CdNiO₂ in R3̄m, rhombohedral / DFT-PBEsol / largest local magnetic moment (spin contribution): 1.509 μ_B
Sn₂GePb₅ in Pmm2, orthorhombic, (001)-plane biaxial strain: +2% / MACE-MPA-0 (machine-learned potential) / volume: 39 Å^3/atom
α-cristobalite SiO₂ in P4₁2₁2, tetragonal, at 3 gigapascals / DFT-PBEsol / average electron effective mass: 0.49 m0 [experimental value: SiO2 (amorphous): electron mass = 0.5 m_e (film, tunnelling effective mass, thermally grown thin oxide, Fowler-Nordheim tunnelling)]
Mg₂GeZnO₄ in P4/mmm, tetragonal / DFT-PBEsol / density of states within about 0.2 eV of the Fermi energy: 0.072 states/eV per atom
Pb₂TiMnO₆ in P4/mmm, tetragonal, (001)-plane biaxial strain: -2% / DFT-PBE / density of states within about 0.2 eV of the Fermi energy: 0.125 states/eV per atom / spin polarization near the Fermi level: 92.65 % / largest local magnetic moment (spin contribution): 2.680 μ_B / total energy per atom referenced to zero strain: 9.644 meV atom⁻¹ / direction-averaged in-plane stress σ_ip (positive for tension): -6.461 GPa
Ba2SnTiO6 in Fm-3m, at 3 GPa / DFT-PBEsol / static dielectric constant ε_0: 27
Tl₂CO₃ in C2/m, monoclinic, (010)-plane biaxial strain: +1.5% / AM05 (remark: doubtful) / direction-averaged hole mass m_h (harmonic mean): 2.519 m0
LaCrAsS in P4/nmm, tetragonal / DFT-PBE (remark: doubtful: it includes the strain energy of another functional's geometry) / formation energy per atom: -1.0 eV per atom
MnFe2Si in Fm-3m / DFT (r2SCAN) (remark: not the ground state) / calculated energy band gap: 0.0 eV
TaMo in Pm-3m / DFT (r2SCAN) / density of states within about 0.2 eV of the Fermi energy: 0.645 states/eV per atom / ⟨v_F⟩: 7.433 10⁵ m/s
Sr2HfRuO6 in I4/m / DFT-PBE / density of states within about 0.2 eV of the Fermi energy: 0.267 states/eV per atom / spin polarization near the Fermi level: -98.51 % / largest local magnetic moment (spin contribution): 1.069 μ_B
LiRuPb₂ in Fm3̄m, cubic / SevenNet-l3i5 (machine-learned potential) / formation energy per atom: 0.1 eV per atom